Calculated properties

Calculations on an extra Co atom in amorphous SiOCN with 11% H (charge +1, Fermi level at mid-gap, mean over cells' lowest sites) with r2SCAN meta-GGA (remark: not checked against measurements; the glass is a bond-switching model) yield a solution energy (against bulk Co) of 2.59 eV and a solution energy (against a free Co atom) of -2.04 eV.
Calculations on a free pair of neutral chromium and xenon atoms (lowest-energy electronic solution found, head-on encounter, energy as ECM) with scalar-relativistic CCSD(T) (remark: not checked against measurements) yield a distance of closest approach (at 1 eV) of 2.370 Å, a distance of closest approach (at 3 eV) of 2.088 Å, a distance of closest approach (at 30 eV) of 1.458 Å, a distance of closest approach (at 100 eV) of 1.143 Å, a distance of closest approach (at 300 eV) of 0.876 Å and a distance of closest approach (at 1000 eV) of 0.619 Å.
With optB86b-vdW, we obtain for a 3-layer stack of MoS2 in AbA BcB CaC stacking (sites lettered from the bottom, anions in capitals) (remark: not checked against measurements) a spacing between the facing atomic planes of layers 1 and 2 (from the bottom) of 3.039 Å and a spacing between the facing atomic planes of layers 2 and 3 (from the bottom) of 3.039 Å.
With detailed balance with unit sticking on optB88-vdW//rev-vdW-DF2, we obtain for AlHI2 adsorbate on Al3Ta(110), Al-terminated (remark: the same calculation in rev-vdW-DF2 missed its lab check on binding energies) a log10 of the desorption rate constant in s⁻¹ (200 °C) of -8.0, a log10 of the desorption rate constant in s⁻¹ (300 °C) of -3.6 and a log10 of the desorption rate constant in s⁻¹ (400 °C) of -0.5.